DFT results

MoPd9Ag2 (space group P4/mmm), Pt substitutional on Pd (PtPd) (site 1 of 4), on 1 of 18 sublattice sites | r2SCAN | electronic DOS in a window of about ±0.4 eV centered on the Fermi energy 0.918 states/eV per atom
zirconium monosulfide (ZrS) (space group P4/nmm), Mg substitutional on Zr (MgZr), 25% Mg substitution | BEEF-vdW | electronic DOS in a window of about ±0.4 eV centered on the Fermi energy 0.344 states/eV per atom
Ta4CoP (space group I422), Te substitutional on P (TeP), on 1 of 4 sublattice sites | PBEsol | electronic DOS in a window of about ±0.4 eV centered on the Fermi energy 0.659 states/eV per atom
HfZr4Nb2N7 (space group Cm) | mBEEF | electronic DOS in a window of about ±0.4 eV centered on the Fermi energy 0.340 states/eV per atom
ZrPt6Sn (space group P4/mmm) | PBEsol | electronic DOS in a window of about ±0.4 eV centered on the Fermi energy 0.312 states/eV per atom
Fe2Si3 (space group P-3m1), neutral antisite Si on the Fe sublattice (SiFe), 30-atom supercell | mBEEF | electronic DOS in a window of about ±0.4 eV centered on the Fermi energy 0.410 states/eV per atom
TaPd2 (space group Immm), Ag substituting for Ta, 1 in 9 | PBEsol | electronic DOS in a window of about ±0.4 eV centered on the Fermi energy 0.578 states/eV per atom
Mg3AgIn (space group Pm-3m), neutral Ag vacancy, 30-atom cell | PBEsol | electronic DOS in a window of about ±0.4 eV centered on the Fermi energy 0.342 states/eV per atom
V2AlGa2 (space group P1) | LDA | electronic DOS in a window of about ±0.4 eV centered on the Fermi energy 0.537 states/eV per atom
NbV4In (space group F-43m) | PBEsol | electronic DOS in a window of about ±0.4 eV centered on the Fermi energy 1.231 states/eV per atom
layered LiMoO2 (space group R-3m) | r2SCAN+SOC | electronic DOS in a window of about ±0.4 eV centered on the Fermi energy 0.250 states/eV per atom
MoPd2Ge3 (space group Pmc21) | r2SCAN | electronic DOS in a window of about ±0.4 eV centered on the Fermi energy 0.294 states/eV per atom
GaAl2N2As (space group P3m1) | HISS | electronic DOS in a window of about ±0.4 eV centered on the Fermi energy 0.061 states/eV per atom
PdNi2Ge4 (space group R-3m) | HSE06 | electronic DOS in a window of about ±0.4 eV centered on the Fermi energy 0.269 states/eV per atom
NaBa3IrO6 (space group R-3c), neutral Ba-site vacancy (VBa), 44-atom supercell | vdW-DF2 | electronic DOS in a window of about ±0.4 eV centered on the Fermi energy 0.355 states/eV per atom | spin polarisation in the vicinity of the Fermi level -59.41 % | net spin magnetic moment per cell 9.992 μ_B | largest atomic spin magnetic moment 1.278 μ_B
HfNbV2C4 (space group R3m), Mn substitutional on vanadium (Mn_V) (site 1 of 4), 25% Mn substitution | LDA | electronic DOS in a window of about ±0.4 eV centered on the Fermi energy 0.433 states/eV per atom | spin polarisation in the vicinity of the Fermi level -4.33 % | largest atomic spin magnetic moment 1.974 μ_B